Computed values

a mean-field microkinetic model on optB88-vdW//rev-vdW-DF2 (worse than guessing on published processes) run on thermal ALD of HfSi on Si-terminated HfSi(210) (axes b < c < a) from HfCpCl3, then SiH4, doses: 10 Pa for 2 s then 100 Pa for 10 s, with 5 s purges (remark: this model missed its lab check; the model has no sink for the precursor's carbon, so any that stays limits growth; no growth of HfSi, with solid SiC favoured; that may be false, as this functional puts deposition too far uphill) finished: net growth per cycle (GPC) of Hf at 100 °C = 0.00 atoms/nm², net growth per cycle (GPC) of Si at 100 °C = 0.00 atoms/nm², net growth per cycle (GPC) of Hf at 200 °C = 0.00 atoms/nm², net growth per cycle (GPC) of Si at 200 °C = 0.00 atoms/nm², net growth per cycle (GPC) of Hf at 300 °C = 0.00 atoms/nm², net growth per cycle (GPC) of Si at 300 °C = 0.00 atoms/nm²
optB86b-vdW on r²SCAN geometries run on Ta2C [P-3m1], Pd dopant on a C site (remark: not checked against measurements) finished: solution energy of Pd relative to bulk Pd and diamond = 6.76 eV